DFT results

BaBeSi₂O₆ (P2₁/c)
functional: r²SCAN
energy of formation: -3.15 eV/atom

Ba₂Pt₄Si (I-4m2)
functional: r²SCAN
net moment: 0.00 μB/atom

LiAg₂FeF₆ (Fm-3m)
functional: r²SCAN+U
energy of formation: -2.17 eV/atom

NaCoMn₂O₆ (P1)
functional: r²SCAN+U
volume: 11.9 Å³/atom

monoclinic ferroelectric tin thiohypodiphosphate
functional: r²SCAN+rVV10
bulk modulus: 22 GPa

RbCdSb (P4/nmm)
functional: HSEsol
calculated least direct gap: 0.14 eV
density: 5.34 g/cm³
energy above competing phases: -110 meV/atom

2H-barium cobaltite
functional: r²SCAN+U+rVV10
density: 6.23 g/cm³
energy above competing phases: -38 meV/atom
measured: density = 6.1 g/cm³ (BaNiO3 type)

Ca3MgCo2Ni6 (R3m)
functional: r²SCAN
density: 5.76 g/cm³
cohesive energy: 3.84 eV/atom
states at Fermi level: 0.66 per eV per atom

TlCu₂O₄ (I4₁/a)
functional: GGA-PBE
volume: 11.4 Å³/atom

LaMnNi₄ (P-6m2)
functional: r²SCAN
energy of formation: -0.23 eV/atom
measured: LaMnNi4 (P6/mmm): formation enthalpy = -32 kcal/mol (298 K, aluminum solution calorimetry)

Tl2ZrS3 (P21/m)
functional: rev-vdW-DF2
density: 6.48 g/cm³

BaInI3 (R3c)
functional: r²SCAN+rVV10
energy of formation: -1.36 eV/atom

LaOHSe (P4/nmm)
functional: r²SCAN
shear modulus: 12 GPa
Young's modulus: 31 GPa

Cr₂NbSbO₈ (Imm2)
functional: r²SCAN
calculated band gap: 1.59 eV

EuGa₂ (Immm)
functional: r²SCAN
shear modulus: 30 GPa
Young's modulus: 75 GPa

Cs3LiS2 (P21/m)
functional: r²SCAN
electronic permittivity by r2SCAN: 3.57

Na₄VO₄F (P2₁)
functional: GGA-PBE
energy of formation: -2.27 eV/atom

Rb₂NbBr₄F₂ (C2/m)
functional: r²SCAN+rVV10
density: 4.00 g/cm³
energy above competing phases: -14 meV/atom
cohesive energy: 3.94 eV/atom

molybdenum tetraphosphide (C2/c)
functional: r²SCAN
centre of the filled Mo d states: -3.04 eV

SrAuF (P4/nmm)
functional: PBE0
energy of formation: -2.29 eV/atom

FeTiF₆ (P-1)
functional: r²SCAN+U
calculated least direct gap: 1.58 eV

orthorhombic dicalcium germanide
functional: r²SCAN
density: 3.04 g/cm³
energy above competing phases: -74 meV/atom
cohesive energy: 3.41 eV/atom

CoF3 (C2/c), transition: Néel
functional: PBE+U fit to orders, mean field
mean-field Néel temperature by the fit to orders: 694 K

Rb₂(N₃)Br (P4/mbm)
functional: r²SCAN+rVV10
energy of formation: -0.83 eV/atom